Q: What does HSE06+D3 give for GaInAuAgTe$_4$ (space group I$\bar{4}$, #82)?
A: The net magnetic moment μ is 0.0 μ_B/atom.

Q: What does r2SCAN+rVV10 give for SnS (space group Ama2, #40)?
A: The net magnetic moment μ is 0.0 μ_B/atom.

Q: What does DFT (r2SCAN) give for LaGaGeH (space group P3m1)?
A: The net magnetic moment μ is 0.0 μ_B/atom.

Task: estimate the r2SCAN+D4 result for claudetite (As$_2$O$_3$).
Answer: net magnetic moment μ 0.0 μ_B/atom

Q: What does DFT (r2SCAN) give for WV$_3$N$_4$ (space group P$\bar{6}$m2, #187)?
A: The net magnetic moment μ is 0.0 μ_B/atom.

Q: What does DFT (r2SCAN) give for RuHoB$_2$ (space group Pnma, #62) (remark: 4f moments left out)?
A: The net magnetic moment μ is 0.0 μ_B/atom.

Task: estimate the r2SCAN+rVV10 result for alpha-PbO$_2$ (space group Pbcn, #60).
Answer: net magnetic moment μ 0.0 μ_B/atom

Q: What does DFT (r2SCAN) give for AuIrBa$_6$ (space group C2, #5)?
A: The net magnetic moment μ is 0.0 μ_B/atom.

Task: estimate the DFT (r2SCAN) result for Au$_2$CdSiS$_4$ (space group P$\bar{4}$, #81).
Answer: net magnetic moment μ 0.0 μ_B/atom

Q: What does r2SCAN+rVV10 give for Ga$_3$AgTe$_5$ (space group R3, #146)?
A: The net magnetic moment μ is 0.0 μ_B/atom.

Q: What does r2SCAN+U give for Cr4O5S (space group P321)?
A: The net magnetic moment μ is 0.0 μ_B/atom.

Task: estimate the DFT (r2SCAN) result for ReVFeSr$_3$O$_9$ (space group P6$_3$mc, #186).
Answer: net magnetic moment μ 0.0 μ_B/atom

Q: What does DFT (r2SCAN) give for GaLaO (space group Cmcm, #63)?
A: The net magnetic moment μ is 0.0 μ_B/atom.

Q: What does r2SCAN+rVV10 give for InCs$_6$O$_3$ (space group C2/m, #12)?
A: The net magnetic moment μ is 0.0 μ_B/atom.

Q: What does hybrid DFT (HSE06) give for kesterite Cu2ZnSiS4 (space group I-4)?
A: The net magnetic moment μ is 0.0 μ_B/atom.

Task: estimate the hybrid DFT (HSE06) result for CdMgGeO$_4$ (space group P4$_1$22, #91).
Answer: net magnetic moment μ 0.0 μ_B/atom

Task: estimate the r2SCAN+rVV10 result for Sc14Os3Te8 (space group P4/mnc).
Answer: net magnetic moment μ 0.0 μ_B/atom

Q: What does r2SCAN+rVV10 give for TiO(NO3)2 (space group P21/m)?
A: The net magnetic moment μ is 0.0 μ_B/atom.

Q: What does DFT (r2SCAN) give for Zr$_6$CO$_2$ (space group P$\bar{3}$1m, #162)?
A: The net magnetic moment μ is 0.0 μ_B/atom.

Task: estimate the DFT (r2SCAN) result for LaGeSbO6 (space group P312).
Answer: net magnetic moment μ 0.0 μ_B/atom

Q: What does DFT (r2SCAN) give for V$_2$ZrCrO$_6$ (space group Ibca, #73)?
A: The net magnetic moment μ is 0.0 μ_B/atom.

Task: estimate the DFT (r2SCAN) result for NiCu7 (space group Fm-3m).
Answer: net magnetic moment μ 0.0 μ_B/atom

Q: What does r2SCAN+rVV10 give for Cs12Cd13Te22 (space group P2) (remark: the magnetic order is undecided)?
A: The net magnetic moment μ is 0.0 μ_B/atom.

Q: What does r2SCAN+rVV10 give for BiSnIn (space group R3m, #160)?
A: The net magnetic moment μ is 0.0 μ_B/atom.

Q: What does r2SCAN+U give for Cu$_2$PbGe$_2$O$_7$ (space group Cmcm, #63)?
A: The net magnetic moment μ is 0.0 μ_B/atom.

Q: What does r2SCAN+rVV10 give for WTe (space group P6$_3$/m, #176)?
A: The net magnetic moment μ is 0.0 μ_B/atom.

Task: estimate the r2SCAN+rVV10 result for BiTh3Te2 (space group P4/mmm).
Answer: net magnetic moment μ 0.0 μ_B/atom

Task: estimate the DFT (r2SCAN) result for Pd$_3$Ca$_6$SrO$_{12}$ (space group P1, #1).
Answer: net magnetic moment μ 0.0 μ_B/atom

Task: estimate the DFT (r2SCAN) result for Ta$_2$ZrMg$_5$N$_8$ (space group C2/m, #12).
Answer: net magnetic moment μ 0.0 μ_B/atom

Q: What does DFT (r2SCAN) give for In$_2$Pd$_5$Li$_2$ (space group P4/mmm, #123)?
A: The net magnetic moment μ is 0.0 μ_B/atom.

Task: estimate the DFT (r2SCAN) result for SrTa4O8 (space group Pmm2).
Answer: net magnetic moment μ 0.0 μ_B/atom

Task: estimate the r2SCAN+U result for Ni$_6$SiO$_8$ (space group Fm$\bar{3}$m, #225).
Answer: net magnetic moment μ 0.0 μ_B/atom